Calculated properties

Calculations on an O atom (bonded to 1 In, 1 Ga and 2 Zn; 3.79 Å from the defect) at interstitial H (charge -1; as a hydroxyl; nearest metals Ga at 2.3 Å, Zn at 2.4 Å, Zn at 2.7 Å, Ga at 2.8 Å and In at 2.9 Å) in amorphous InGaZnO4 of low density (5.53 g/cm³) with r2SCAN meta-GGA (remark: not checked against measurements; a learned potential made the glass; metals trap two of the electrons, and in HSE06 such forms are almost never as stable as charge +1; without the cell's charged background, about 0.2 eV higher per unit of positive charge; with the core hole its sign may differ) yield an initial-state contribution to the O 1s binding energy shift from the average over O atoms in the defect-free film of 0.19 eV and an O 1s binding energy shift in the initial-state approximation, relative to the same atom without the defect of 0.11 eV.